Task: estimate the DFT (PBEsol) result for the (100) surface plane of PdErAsP (P4/nmm) (3.9 Å thick) (remark: doubtful).
Answer: density of states within about 0.2 eV of the Fermi energy 1.950 states/eV per atom

Task: estimate the DFT (PBEsol) result for Ba4PoI4 (C2/m).
Answer: density of states within about 0.2 eV of the Fermi energy 0.432 states/eV per atom

Q: What does HSE06 hybrid DFT give for a (101) film of Pd2AgCu3 (about 8 Å thick ({310} on the underlying cubic axes), with Au for the outermost Cu)?
A: The density of states within about 0.2 eV of the Fermi energy is 0.194 states/eV per atom.

Q: What does HSE06 hybrid DFT give for the (100) surface plane of Al3Mn (P4_2/mnm) (15.5 Å thick)?
A: The density of states within about 0.2 eV of the Fermi energy is 0.260 states/eV per atom, the spin polarization P close to the Fermi level is 17.65 % and the highest spin magnetic moment among all atomic sites is 4.237 μ_B.

Task: estimate the r2SCAN+SOC result for the (010) surface plane of RhHfAs (Pnma) (7.8 Å thick).
Answer: density of states within about 0.2 eV of the Fermi energy 0.502 states/eV per atom

Q: What does DFT (PBEsol) give for the (0001) surface plane of GaMg2 (P6_3/mmc) (21.6 Å thick)?
A: The density of states within about 0.2 eV of the Fermi energy is 0.379 states/eV per atom.

Q: What does DFT-LDA give for ZnCaBa (P4/nmm)?
A: The density of states within about 0.2 eV of the Fermi energy is 0.796 states/eV per atom.

Q: What does DFT-LDA give for the (11-20) surface plane of GaCr2C (R-3m) (8.5 Å thick)?
A: The density of states within about 0.2 eV of the Fermi energy is 1.036 states/eV per atom, the spin polarization P close to the Fermi level is 18.74 % and the highest spin magnetic moment among all atomic sites is 2.127 μ_B.

Task: estimate the r2SCAN meta-GGA result for PdPt2Ca4 (R-3m).
Answer: density of states within about 0.2 eV of the Fermi energy 0.294 states/eV per atom

Q: What does DFT (PBEsol) give for Al2Ru3TaTi4 (P4mm)?
A: The density of states within about 0.2 eV of the Fermi energy is 0.943 states/eV per atom, the G_VRH is 67.07 GPa, the Hill Young's modulus EH is 177.6 GPa, the C11 is 315.8 GPa, the C12 is 102.2 GPa and the C13 is 143.4 GPa.

Q: What does optB88-vdW give for the (11-20) surface plane of PdCoSi4 (R-3m) (3.9 Å thick)?
A: The density of states within about 0.2 eV of the Fermi energy is 0.442 states/eV per atom.

Q: What does DFT (PBEsol) give for the (100) surface plane of In2ZnPd2 (P4/mbm) (10.3 Å thick)?
A: The density of states within about 0.2 eV of the Fermi energy is 0.436 states/eV per atom.

Task: estimate the DFT-LDA result for the (010) surface plane of WTa5 (Cmmm) (20.8 Å thick).
Answer: density of states within about 0.2 eV of the Fermi energy 1.160 states/eV per atom

Q: What does vdW-DF3-opt2 give for the (10-10) surface plane of Cu3Sc3SiGe2 (P-62m) (22.2 Å thick)?
A: The density of states within about 0.2 eV of the Fermi energy is 0.266 states/eV per atom.

Q: What does r2SCAN+SOC give for YMg2Sr (P4/mmm)?
A: The density of states within about 0.2 eV of the Fermi energy is 0.953 states/eV per atom and the ⟨vF⟩ is 3.141 10⁵ m/s.

Task: estimate the r2SCAN meta-GGA result for the (100) surface plane of Nb3TaTi2 (P-1) (10.4 Å thick).
Answer: density of states within about 0.2 eV of the Fermi energy 1.289 states/eV per atom

Q: What does DFT-LDA give for OsKOBr4 (C2/m)?
A: The density of states within about 0.2 eV of the Fermi energy is 0.971 states/eV per atom, the spin polarization P close to the Fermi level is -8.45 % and the highest spin magnetic moment among all atomic sites is 0.168 μ_B.

Task: estimate the DFT (PBEsol) result for the (11-20) surface plane of Cu3Ir (R-3m) (6.5 Å thick).
Answer: density of states within about 0.2 eV of the Fermi energy 0.804 states/eV per atom

Task: estimate the DFT (PBEsol) result for the (100) surface plane of BiNa2Fr (Pmmn) (8.2 Å thick).
Answer: density of states within about 0.2 eV of the Fermi energy 0.475 states/eV per atom

Task: estimate the WC result for a (100) film of WPt2Ni (about 10 Å thick ({110} on the underlying tetragonal axes), with Pd for the outermost Ni).
Answer: density of states within about 0.2 eV of the Fermi energy 0.711 states/eV per atom

Task: estimate the HSE06 hybrid DFT result for the (010) surface of Sc6As5Se (C2/m) (5.7 Å film).
Answer: density of states within about 0.2 eV of the Fermi energy 0.330 states/eV per atom

Q: What does DFT-LDA give for Mo2NbSe6 (Cm)?
A: The density of states within about 0.2 eV of the Fermi energy is 0.415 states/eV per atom.

Task: estimate the r2SCAN+SOC result for the (10-10) surface of La3RhPt2Sn3 (P-62m) (19.7 Å film).
Answer: density of states within about 0.2 eV of the Fermi energy 0.394 states/eV per atom

Q: What does PBEsol+D3(BJ) give for CaC6 (R-3m)?
A: The density of states within about 0.2 eV of the Fermi energy is 0.207 states/eV per atom.